Computed values

BaCuN(111̄) surface (C2/c); r2SCAN meta-GGA; E_surf 0.82 J m⁻²
inverse perovskite Eu₃SnO; r2SCAN meta-GGA; direction-averaged CLTE at 300 K (full QHA with r2SCAN) 15.0 ×10⁻⁶ K⁻¹; r²SCAN fraction of the positive part of CTE(300 K) compensated by modes with γi < 0 0.00 %
Cu4GaSn (P-6m2); the RPA on formation and cohesion (on r²SCAN's orbitals); RPA cohesive energy 3.16 eV/atom
Mn₂Al₃ (P4₁32); r2SCAN meta-GGA; volume 14.0 Å³ per atom
ordered Mg₀.₂₅Cd₀.₂₅Zn₀.₅Te (I4̄2m); r²SCAN+rVV10; E_form -0.64 eV/atom
Cr4Al (R-3m); r2SCAN meta-GGA; shear modulus of elasticity 124 GPa; Young's modulus 273 GPa
ErAgSn (P6̄2m); r2SCAN meta-GGA; shear modulus of elasticity 44 GPa; Young's modulus 112 GPa
ε-TiH2 (I4/mmm); r2SCAN meta-GGA; shear modulus of elasticity 24 GPa; Young's modulus 69 GPa